Computed values

gaseous Nb(O)Me2, name: dimethyloxoniobium by ωB97X-D3(BJ) -> zero-point energy 1.951 eV
CH3CH(ads) → CH3C(ads) + H(ads) on ε-TaN(10-11) (N termination) by harmonic transition-state theory on r2SCAN+rVV10//rev-vdW-DF2 (remark: the same calculation in rev-vdW-DF2 missed its lab check on barriers) -> log10 of the forward rate constant in s⁻¹ (200 °C) 9.4, log10 of the forward rate constant in s⁻¹ (300 °C) 10.1, log10 of the forward rate constant in s⁻¹ (400 °C) 10.6, log10 of the backward rate constant in s⁻¹ (300 °C, per site at unit coverages) 2.7